melt-quenched amorphous Ge<sub>0.21</sub>Sb<sub>0.37</sub>Te<sub>0.42</sub> was studied in r2SCAN+rVV10 (remark: a learned potential made the glass), where its density equals 5.787 g cm⁻³, its Young's modulus equals 25.308 GPa, its mean coordination number (MCN) equals 2.957, its average bond distance equals 2.804 Å and its formation energy per atom equals 0.061 eV per atom. melt-quenched amorphous Ga<sub>0.4</sub>In<sub>0.31</sub>Hf<sub>0.29</sub>O<sub>1.65</sub> was studied in r2SCAN+rVV10 (remark: a learned potential made the glass), where its density equals 7.04 g cm⁻³. melt-quenched amorphous W<sub>0.53</sub>Ta<sub>0.05</sub>B<sub>0.37</sub>N<sub>0.05</sub> was studied in DFT (r2SCAN) (remark: a learned potential made the glass), where its density equals 15.3 g cm⁻³. Within r2SCAN+rVV10, melt-quenched amorphous Ga<sub>0.5</sub>Hf<sub>0.5</sub>O<sub>1.75</sub> (remark: a learned potential made the glass) is found to have a density of 7.46 g cm⁻³. amorphous B69Ca17Al14 oxide was studied in r2SCAN+rVV10 (remark: a learned potential made the glass), where its density equals 2.395 g cm⁻³, its Young's modulus equals 56.178 GPa, its mean cation coordination number equals 3.878, its average bond distance equals 1.748 Å and its formation energy per atom equals -2.796 eV per atom. Within r2SCAN+rVV10, amorphous Hf83Si10La7 oxide (remark: a learned potential made the glass) is found to have a density of 8.407 g cm⁻³, a Young's modulus of 130.567 GPa, a mean cation coordination number of 6.095, an average bond distance of 2.102 Å and a formation energy per atom of -3.650 eV per atom. Within r2SCAN+rVV10, melt-quenched amorphous Al<sub>0.6</sub>Si<sub>0.22</sub>Ti<sub>0.18</sub>O<sub>1.7</sub> (remark: a learned potential made the glass) is found to have a density of 3.054 g cm⁻³, a Young's modulus of 107.273 GPa, a mean cation coordination number of 4.541, an average bond distance of 1.796 Å and a formation energy per atom of -3.146 eV per atom. Within r2SCAN+rVV10, melt-quenched amorphous Si<sub>0.47</sub>Te<sub>0.53</sub> (remark: a learned potential made the glass) is found to have a density of 4.151 g cm⁻³, a Young's modulus of 27.619 GPa, a mean coordination number (MCN) of 2.943, an average bond distance of 2.490 Å and a formation energy per atom of 0.047 eV per atom.